Task: estimate the HSE06 result for ordered AlP0.5Sb0.5 [#26] (-0.5% biaxial strain in the (001) plane).
Answer: calculated band gap 1.5 eV

Task: estimate the MN15 result for In3AlGaSb5 [#8].
Answer: calculated band gap 1.2 eV